Compound	Symmetry	Case	Theory	Lattice constant a [Å]	Lattice constant c [Å]	Density [g/cm³]	Mean distance to the nearest neighbour [Å]	Shortest distance from As to its first shell of neighbours [Å]	Longest distance from As to its first shell of neighbours [Å]
In3Ga2As5	R3m	+1.5% biaxial strain in the (0001) plane	r2SCAN meta-GGA	4.259	51.14	5.323	2.544	2.453	2.648